Calculated properties

crystal & system & functional & remark & result \\
\hline
a-In–Ga–Zn–O with cation ratio In:Ga:Zn = 2:1:1 & random O atom, defect-free & r2SCAN with a full core hole & such values missed their lab check; a learned potential made the glass & centroid of the O K-edge absorption (over 528 to 548 eV, with 1 eV broadening, calibrated to ZnO's measured peak, mean over the 8 sites where it's bonded to 2 In, 1 Ga and 1 Zn) 538.54 eV; centroid of the O K-edge absorption (over 528 to 548 eV, with 1 eV broadening, calibrated to ZnO's measured peak, mean over the 6 sites where it's bonded to 3 In) 538.21 eV; centroid of the O K-edge absorption (over 528 to 548 eV, with 1 eV broadening, calibrated to ZnO's measured peak, mean over the 7 sites where it's bonded to 3 In and 1 Ga) 538.39 eV; centroid of the O K-edge absorption (over 528 to 548 eV, with 1 eV broadening, calibrated to ZnO's measured peak, mean over the 7 sites where it's bonded to 3 In and 1 Zn) 538.26 eV; centroid of the O K-edge absorption (over 528 to 548 eV, with 1 eV broadening, calibrated to ZnO's measured peak, mean over the 7 sites where it's bonded to 4 In) 538.22 eV; centroid of the O K-edge absorption (over 528 to 548 eV, with 1 eV broadening, calibrated to ZnO's measured peak, mean over the 6 sites where it's bonded to 1 In and 2 Ga) 538.59 eV \\
a-In–Ga–Zn–O with cation ratio In:Ga:Zn = 3:2:1 & random O atom, defect-free & r2SCAN with a full core hole & such values missed their lab check; a learned potential made the glass & centroid of the O K-edge absorption (over 528 to 548 eV, with 1 eV broadening, calibrated to ZnO's measured peak, mean over the 4 sites where it's bonded to 2 In, 1 Ga and 1 Zn) 538.48 eV; centroid of the O K-edge absorption (over 528 to 548 eV, with 1 eV broadening, calibrated to ZnO's measured peak, mean over the 3 sites where it's bonded to 2 In and 1 Zn) 538.33 eV; centroid of the O K-edge absorption (over 528 to 548 eV, with 1 eV broadening, calibrated to ZnO's measured peak, mean over the 7 sites where it's bonded to 3 In and 1 Ga) 538.56 eV; centroid of the O K-edge absorption (over 528 to 548 eV, with 1 eV broadening, calibrated to ZnO's measured peak, mean over the 5 sites where it's bonded to 3 In and 1 Zn) 538.25 eV; centroid of the O K-edge absorption (over 528 to 548 eV, with 1 eV broadening, calibrated to ZnO's measured peak, mean over the 5 sites where it's bonded to 4 In) 538.44 eV; centroid of the O K-edge absorption (over 528 to 548 eV, with 1 eV broadening, calibrated to ZnO's measured peak, mean over the 3 sites where it's bonded to 1 In and 2 Ga) 538.94 eV \\